DFT results

## Ag5PS4Cl2 in Amm2, no. 38
DFT (r2SCAN) results
r2SCAN electronic dielectric constant: 5.84

## K3Nb(O2)4 (potassium tetraperoxoniobate(V)) in I-42m, no. 121
DFT (r2SCAN) results
r2SCAN electronic dielectric constant: 2.66

## K3TlF4 in Pm-3m, no. 221
DFT (r2SCAN) results
r2SCAN electronic dielectric constant: 2.47

## β-vanadium oxyphosphate
DFT (r2SCAN) results
r2SCAN electronic dielectric constant: 4.25

## Rb2Ga2As2O7 in P-3m1
DFT (r2SCAN) results
r2SCAN electronic dielectric constant: 2.80

## Cd2SbI in P-4m2, no. 115
DFT (r2SCAN) results
r2SCAN electronic dielectric constant: 7.58

## α-lithium nitridoborate
DFT (r2SCAN) results
r2SCAN electronic dielectric constant: 3.64

## CsY(CO3)2 in R-3m
DFT (r2SCAN) results
r2SCAN electronic dielectric constant: 2.56